First-principles data

[ωB97X-D3(BJ)] the product complex of the gas-phase ligand exchange AlH(CH3)2 + TiCl4 → AlH(CH3)Cl + Ti(CH3)Cl3, singlet: r_Ti–C (bond formed during the reaction) = 2.04 Å, Mayer bond index of the Ti-C bond that the reaction creates = 1.21